DFT results

Within PBE0-D3(BJ), the gas-phase reaction CoBr → Co + Br is found to have a r(Co-Br), leaving ligand, reactant geometry of 2.208 angstrom, a total bond order to the leaving ligand (Wiberg-Mayer analysis) of 0.80, an inverse compliance constant of the breaking bond of 196 N/m, a net charge on the dissociating ligand in the undissociated reactant from Bader analysis of -0.53 e and a vertical electronic dissociation energy (unrelaxed fragments) of 316 kJ/mol.